Calculated properties

r2SCAN gives Pd3Au12In (space group P4/mmm) an unscreened Drude plasma energy of 6.35 eV, a lowest principal unscreened plasma frequency of 6.02 eV, a −ε′/ε″ (633 nm) of 0.94, a solar absorptance at zero transmittance of 28 %, a luminous transmittance of a 10 nm thick film of 36 % and a width of the hyperbolic frequency range of 0.00 eV.

r2SCAN predicts that AlZn4Ba5 (space group P4/mmm) has an unscreened Drude plasma energy of 4.10 eV, a lowest principal unscreened plasma frequency of 3.60 eV, a lowest plasmon excitation energy of 3.56 eV, a transparency window width above the plasmon energy of 0.00 eV, a −ε′/ε″ (633 nm) of 0.32 and a solar absorptance at zero transmittance of 36 %.

r2SCAN predicts that Hf2GeP (space group P6_3/mmc) has an unscreened Drude plasma energy of 3.82 eV, a lowest principal unscreened plasma frequency of 2.70 eV, a lowest plasmon excitation energy of 18.77 eV, a solar absorptance at zero transmittance of 50 %, a luminous transmittance of a 10 nm thick film of 19 % and a width of the hyperbolic frequency range of 0.00 eV.

r2SCAN gives Pt2Ni (space group Cmcm) an unscreened Drude plasma energy of 5.26 eV, a lowest principal unscreened plasma frequency of 4.47 eV, a −ε′/ε″ (633 nm) of 0.75, a solar absorptance at zero transmittance of 25 %, a luminous transmittance of a 10 nm thick film of 17 % and a width of the hyperbolic frequency range of 0.00 eV.

r2SCAN gives Ta2ZrSi (space group Cmcm) an unscreened Drude plasma energy of 3.15 eV, a lowest principal unscreened plasma frequency of 2.77 eV, a lowest plasmon excitation energy of 19.00 eV, a solar absorptance at zero transmittance of 44 %, a luminous transmittance of a 10 nm thick film of 22 % and a width of the hyperbolic frequency range of 0.00 eV.

r2SCAN gives ZnBe6Rh5 (space group Immm) an unscreened Drude plasma energy of 5.09 eV, a lowest principal unscreened plasma frequency of 4.58 eV, a lowest plasmon excitation energy of 22.56 eV, a solar absorptance at zero transmittance of 40 %, a luminous transmittance of a 10 nm thick film of 25 % and a width of the hyperbolic frequency range of 0.00 eV.

r2SCAN predicts that TlRhPaS3 (space group Cmcm) has an unscreened Drude plasma energy of 1.67 eV, a lowest principal unscreened plasma frequency of 0.21 eV, a lowest plasmon excitation energy of 6.65 eV, an interband transition threshold of 0.55 eV, a solar absorptance at zero transmittance of 65 % and a luminous transmittance of a 10 nm thick film of 51 %.

r2SCAN predicts that LaPdAgIn (space group R3m) has an unscreened Drude plasma energy of 4.39 eV, a lowest principal unscreened plasma frequency of 2.45 eV, a lowest plasmon excitation energy of 10.96 eV, a −ε′/ε″ (633 nm) of 0.43, a solar absorptance at zero transmittance of 42 % and a luminous transmittance of a 10 nm thick film of 43 %.

r2SCAN predicts that PtRh5Ta2 (space group Pbam) has an unscreened Drude plasma energy of 4.89 eV, a lowest principal unscreened plasma frequency of 4.74 eV, a lowest plasmon excitation energy of 9.91 eV, a solar absorptance at zero transmittance of 41 %, a luminous transmittance of a 10 nm thick film of 10 % and a width of the hyperbolic frequency range of 0.00 eV.

r2SCAN predicts that IrNi3Hf4 (space group Pm) has an unscreened Drude plasma energy of 3.09 eV, a lowest principal unscreened plasma frequency of 2.96 eV, a lowest plasmon excitation energy of 16.46 eV, a solar absorptance at zero transmittance of 43 %, a luminous transmittance of a 10 nm thick film of 22 % and a width of the hyperbolic frequency range of 0.00 eV.

r2SCAN predicts that Y2RuAu (space group P4/mmm) has an unscreened Drude plasma energy of 5.28 eV, a lowest principal unscreened plasma frequency of 4.69 eV, a lowest plasmon excitation energy of 11.74 eV, a −ε′/ε″ (633 nm) of 0.10, a solar absorptance at zero transmittance of 41 % and a luminous transmittance of a 10 nm thick film of 30 %.

r2SCAN predicts that Pt2Rh3W3 (space group Pmmm) has an unscreened Drude plasma energy of 3.99 eV, a lowest principal unscreened plasma frequency of 3.50 eV, a lowest plasmon excitation energy of 13.55 eV, a −ε′/ε″ (633 nm) of 0.16, a solar absorptance at zero transmittance of 32 % and a luminous transmittance of a 10 nm thick film of 11 %.

r2SCAN gives Ni2Cu3Ga8 (space group Cmmm) an unscreened Drude plasma energy of 7.52 eV, a lowest principal unscreened plasma frequency of 7.32 eV, a lowest plasmon excitation energy of 14.84 eV, a −ε′/ε″ (633 nm) of 0.02, a solar absorptance at zero transmittance of 28 % and a luminous transmittance of a 10 nm thick film of 18 %.

r2SCAN predicts that WNb7 (space group I4/mmm) has an unscreened Drude plasma energy of 7.77 eV, a lowest principal unscreened plasma frequency of 7.10 eV, a lowest plasmon excitation energy of 11.20 eV, a −ε′/ε″ (633 nm) of 0.10, a solar absorptance at zero transmittance of 31 % and a luminous transmittance of a 10 nm thick film of 20 %.

r2SCAN gives Ti4NiN2 (space group Cmcm) an unscreened Drude plasma energy of 3.25 eV, a lowest principal unscreened plasma frequency of 2.19 eV, a lowest plasmon excitation energy of 15.31 eV, a solar absorptance at zero transmittance of 45 %, a luminous transmittance of a 10 nm thick film of 27 % and a width of the hyperbolic frequency range of 0.00 eV.

r2SCAN predicts that SrCuZn (space group C2/m) has an unscreened Drude plasma energy of 4.29 eV, a lowest principal unscreened plasma frequency of 2.82 eV, a lowest plasmon excitation energy of 10.41 eV, a −ε′/ε″ (633 nm) of 0.82, a solar absorptance at zero transmittance of 32 % and a luminous transmittance of a 10 nm thick film of 41 %.